Simulation summary

| Crystal | Symmetry | Method | Result | observed |
|---|---|---|---|---|
| Co2ZrAl | Fm-3m | DFT (r2SCAN) | volumetric mass density 6.98 g/cc; energy above the lowest-energy combination of other phases -86 meV/atom; E_coh per atom 5.20 eV per atom; DOS(E_F) 0.24 per eV per atom | - |
| cubic Ca3NF3 | Pm-3m | r2SCAN+rVV10 | volumetric mass density 2.95 g/cc; energy above the lowest-energy combination of other phases 43 meV/atom; E_coh per atom 5.13 eV per atom | - |
| monoclinic lanthanum calcium oxoborate | Cm | DFT (r2SCAN) | volumetric mass density 3.51 g/cc; energy above the lowest-energy combination of other phases 1 meV/atom; E_coh per atom 6.51 eV per atom | - |
| Ca3Pd2Zn2As4 | P-3m1 | DFT (r2SCAN) | volumetric mass density 5.44 g/cc; energy above the lowest-energy combination of other phases 21 meV/atom; E_coh per atom 3.56 eV per atom; DOS(E_F) 0.37 per eV per atom | - |
| orthorhombic Ni5Co3 | Cmmm | DFT (r2SCAN) | volumetric mass density 9.19 g/cc; energy above the lowest-energy combination of other phases 17 meV/atom; E_coh per atom 4.68 eV per atom; DOS(E_F) 0.80 per eV per atom | - |
| orthorhombic RuSb | Pnma | r2SCAN+rVV10 | volumetric mass density 10.11 g/cc; energy above the lowest-energy combination of other phases 64 meV/atom; E_coh per atom 4.90 eV per atom; DOS(E_F) 0.94 per eV per atom | - |
| orthorhombic SnCu2Pt5 | Pbam | DFT (r2SCAN) | volumetric mass density 16.91 g/cc; energy above the lowest-energy combination of other phases 30 meV/atom; E_coh per atom 5.19 eV per atom; DOS(E_F) 0.62 per eV per atom | - |
| orthorhombic In3HgZr2 | Cmmm | DFT (r2SCAN) | volumetric mass density 9.20 g/cc; energy above the lowest-energy combination of other phases -16 meV/atom; E_coh per atom 3.55 eV per atom; DOS(E_F) 0.42 per eV per atom | - |
| ScNi2Ga | Fm-3m | r2SCAN+rVV10 | volumetric mass density 7.26 g/cc; energy above the lowest-energy combination of other phases 22 meV/atom; E_coh per atom 4.84 eV per atom; DOS(E_F) 0.57 per eV per atom | - |
| monoclinic AgSi31B16P16 | C2 | DFT (r2SCAN) | volumetric mass density 2.79 g/cc; energy above the lowest-energy combination of other phases 88 meV/atom; E_coh per atom 4.85 eV per atom | - |
| cubic Ni7GeSi16 | Fm-3m | DFT (r2SCAN) | volumetric mass density 4.73 g/cc; energy above the lowest-energy combination of other phases 133 meV/atom; E_coh per atom 4.80 eV per atom; DOS(E_F) 0.27 per eV per atom | - |
| monoclinic Sc3BiS6 | C2/c | r2SCAN+rVV10 | volumetric mass density 3.88 g/cc; energy above the lowest-energy combination of other phases 33 meV/atom; E_coh per atom 5.09 eV per atom | - |
| rock-salt GaN | Fm-3m | DFT (r2SCAN) | volumetric mass density 7.42 g/cc; energy above the lowest-energy combination of other phases 475 meV/atom; E_coh per atom 3.99 eV per atom | GaN (P63mc): cohesive energy = 206 kcal/mol (four-coordinate structure); GaN (wurtzite, P63mc): density = 6.15 g/cm³ |
| triclinic Al2Pd13 | P-1 | DFT-PBEsol | volumetric mass density 11.06 g/cc; energy above the lowest-energy combination of other phases 13 meV/atom; DOS(E_F) 1.15 per eV per atom | - |
| Cs2ZrSe3 | Cmcm | r2SCAN+rVV10 | volumetric mass density 4.47 g/cc; energy above the lowest-energy combination of other phases -83 meV/atom; E_coh per atom 4.25 eV per atom | - |
| Tb6CoBi2 | P-62m | DFT (r2SCAN) | volumetric mass density 9.43 g/cc; DOS(E_F) 0.71 per eV per atom | - |